Computed values

Crystal	Symmetry	System	Theory	Remark	Result
MgAl2O4 spinel	Fd-3m	Sr on Mg's site	DD-RSH-CAM	-	highest stable charge 2 e; lowest stable charge 0.00 e
clean RuO₂(110) surface	-	ordered monolayer of the sulfonic acid C4H10O3S (R-SO3H → RSO3* + H*, R = butyl, H* on a surface anion), surface density 2.55 molecules per nm², 1 in each cell	r²SCAN+rVV10 on rev-vdW-DF2 geometries	not checked against measurements; r2SCAN+rVV10's magnetism here may be an artefact	work function of the uncoated surface 5.61 eV
clean GaN(000-1)-2×2 with Ga adatoms	-	reaction NH2N(CH3)2(g) → NH2* + N(CH3)2* (dissociative adsorption; NH2 goes to the N rest atom and N(CH3)2 to the Ga adatom) at an adatom and the nearest rest atom (bare Ga and bare N), 1.05 nm² cell	HSE06-D3(BJ)//r²SCAN+rVV10	r2SCAN+rVV10 missed its lab check on barriers	activation barrier (from the adsorbed state) 1.80 eV; transition-state energy (relative to the separated reactants) -0.35 eV; reverse barrier 2.45 eV
a-In-Zn-O (cation ratio In:Zn = 1:5)	-	O atom (neighbours Zn at 1.92 Å (which has 3 O), Zn at 1.94 Å (4 O), In at 2.13 Å (6 O); 3.17 Å from the defect) at interstitial H (charge -1; as H on metal; nearest metals Zn at 1.7 Å, Zn at 1.7 Å, Zn at 1.7 Å, Zn at 3.3 Å and Zn at 3.4 Å)	r²SCAN	such values missed their lab check; a learned potential made the glass; usually not the lowest form at this charge	quadrupole coupling C_Q of ¹⁷O -1.90 MHz; field-gradient asymmetry η 0.77
wurtzite AlN	P63mc	Ge on Al's site next to O on N's site, charge -1, spin 1/2, about C1 symmetry, nucleus: Al with 4 N at 1.85 to 1.90 Å, 3.14 Å from the atom with the most spin	HSE06	this charge is never the stable one; the isotropic part lacks core polarization	principal ²⁷Al hyperfine value (smallest in size) 17.7 MHz; principal ²⁷Al hyperfine value (middle in size) 18.0 MHz; principal ²⁷Al hyperfine value (largest in size) 20.4 MHz
β-Ga2O3	C2/m	Ca on Ga's site next to Zn on Ga's site, in its lowest form at each charge	HSE06	not checked against measurements	relaxation volume (charge -1, Fermi level at the valence band top) 16.0 Å³; relaxation volume (charge -1, Fermi level at the conduction band bottom) 8.5 Å³
6-cation-layer (0001) free-standing slab of La₂O₃ in the hexagonal P-3m1 phase	-	indexed on a 3.9 × 3.9 × 6.1 Å cell, 2×2 cell, bare, doped with 2 N for O and 1 O vacancy per 53 Å² cell, dopants in the second cation layer	one-shot HSE06 on r²SCAN+rVV10 orbitals and geometries	not checked against measurements; the k-mesh can miss a band edge	ionisation energy (face near the dopants) 4.38 eV; ionisation energy (far face) 4.85 eV; electron affinity (face near the dopants) 1.60 eV; electron affinity (far face) 2.07 eV; calculated band gap (counting any surface states) 2.78 eV
tetragonal (P42/nmc) ZrO2 with Al on 3.12% of the cation sites and H on 1.56% of the anion sites	-	stress-free, one quasi-random Zr31AlO63H cell	HSE06	the same calculation in r2SCAN+rVV10 missed its lab check	mean static permittivity (at fixed strain) 47.5; lowest principal static permittivity (at fixed strain) 18.6; middle principal static permittivity (at fixed strain) 60.1; highest principal static permittivity (at fixed strain) 63.9